Calculated properties

Q: What does DFT-HSE06 give for SrMg₂Pd (R3m) (remark: doubtful: it includes the strain energy of another functional's geometry)?
A: The E_f is -0.41 eV atom⁻¹.

Q: What does DFT-PBEsol give for Ir5Al4Ge (P4/mmm) (-1% uniaxial strain along [110])?
A: The DOS near E_F (about ±0.2 eV) is 0.315 states/eV per atom and the uniaxial normal stress (compression negative) is -1.324 GPa.